DFT results

Ni₅Pt₄Mn (space group #83) by SevenNet-0 (machine-learned potential) -> min. optical phonon freq. at Γ (imag. as negative) 88.27 1/cm
In₂B₂PSb₃ (space group #115) by PET-OMat-S (machine-learned potential) -> min. optical phonon freq. at Γ (imag. as negative) 41.18 1/cm
GaMo₃C₂ (space group #194) by PET-OMat-S (machine-learned potential) -> min. optical phonon freq. at Γ (imag. as negative) 55.53 1/cm
SnSi₇ (space group #115) by SevenNet-0 (machine-learned potential) -> min. optical phonon freq. at Γ (imag. as negative) 90.89 1/cm
Bi₂ZnMgPd₈Mn₄ (space group #12) by r2SCAN -> min. optical phonon freq. at Γ (imag. as negative) 43.77 1/cm
Cd₅Zn₂Hf₄ (space group #10) by PBEsol -> min. optical phonon freq. at Γ (imag. as negative) 46.85 1/cm
GaCuClBr₃ (space group #1) by PET-OMAD-S (machine-learned potential) -> min. optical phonon freq. at Γ (imag. as negative) 40.85 1/cm
Ga4B2P5Sb (space group P3m1) by PET-OMat-S (machine-learned potential) -> min. optical phonon freq. at Γ (imag. as negative) 31.63 1/cm
Hg₂Cd₂SeTe₃ (space group #166) by PET-MAD-S 1.6 (machine-learned potential) -> min. optical phonon freq. at Γ (imag. as negative) -50.09 1/cm
Hg6S5Te (space group R3) by PET-OMat-S (machine-learned potential) -> min. optical phonon freq. at Γ (imag. as negative) 20.09 1/cm
PbCa₂Ba (space group #63) by PBEsol -> min. optical phonon freq. at Γ (imag. as negative) 47.35 1/cm
W₄S₇Te (space group #156) by r²SCAN+D3(BJ) -> min. optical phonon freq. at Γ (imag. as negative) 16.92 1/cm
Si (space group #12), +3.6% (010) biaxial strain by LDA -> min. optical phonon freq. at Γ (imag. as negative) 96.10 1/cm
CaBeAsH (space group P3m1) by PBEsol -> min. optical phonon freq. at Γ (imag. as negative) 182.8 1/cm, mean clamped-ion dielectric constant 9.540, direction-averaged n(0) 3.089
Ga₂SSe₂ (space group #9) by PET-OMat-S (machine-learned potential) -> min. optical phonon freq. at Γ (imag. as negative) 42.60 1/cm
Cr₂AlNaO₈ (space group #12) by SevenNet-l3i5 (machine-learned potential) -> min. optical phonon freq. at Γ (imag. as negative) 94.06 1/cm
NbNaO₃ (space group #221), P = 4 GPa by WC -> min. optical phonon freq. at Γ (imag. as negative) -153.8 1/cm
Ti3AlN2 (space group P63/mmc) by PBEsol -> min. optical phonon freq. at Γ (imag. as negative) 83.91 1/cm
gamma-ZrH (space group #131) by PET-MAD-S 1.6 (machine-learned potential) -> min. optical phonon freq. at Γ (imag. as negative) 156.2 1/cm
Ir₅ZrHf₄ (space group #123) by PET-OMat-S (machine-learned potential) -> min. optical phonon freq. at Γ (imag. as negative) 28.93 1/cm
LiIrGe2O6 (space group R3) by MACE-MPA-0 (machine-learned potential) -> min. optical phonon freq. at Γ (imag. as negative) 151.6 1/cm
Pt₃Se₂ (space group #155) by rev-vdW-DF2 -> min. optical phonon freq. at Γ (imag. as negative) 105.2 1/cm
Sn₃Co₈Cu₄Si (space group #166) by SevenNet-l3i5 (machine-learned potential) -> min. optical phonon freq. at Γ (imag. as negative) 39.75 1/cm
LaKSeTe (space group R3m) by BLYP -> min. optical phonon freq. at Γ (imag. as negative) 74.81 1/cm
Al₆AuAgTi₈ (space group #139) by MACE-MPA-0 (machine-learned potential) -> min. optical phonon freq. at Γ (imag. as negative) 71.76 1/cm
Pb₅MgSe₂Te₄ (space group #156) by PET-OMat-S (machine-learned potential) -> min. optical phonon freq. at Γ (imag. as negative) 18.81 1/cm
Co4Ni5 (space group I4/mmm) by EAM (force field) -> min. optical phonon freq. at Γ (imag. as negative) 172.4 1/cm
Ge (space group C2/m) by r2SCAN -> min. optical phonon freq. at Γ (imag. as negative) 56.04 1/cm
Pd₃Ni₂Co₄ (space group #71) by MACE-MPA-0 (machine-learned potential) -> min. optical phonon freq. at Γ (imag. as negative) 113.0 1/cm
Pt7Si (space group Fm-3m) by PET-OMAD-S (machine-learned potential) -> min. optical phonon freq. at Γ (imag. as negative) -124.5 1/cm
Ga₅N₃O₃ (space group #25) by PBEsol -> min. optical phonon freq. at Γ (imag. as negative) 68.29 1/cm
Ni₅S (space group #12) by PBEsol -> min. optical phonon freq. at Γ (imag. as negative) -92.77 1/cm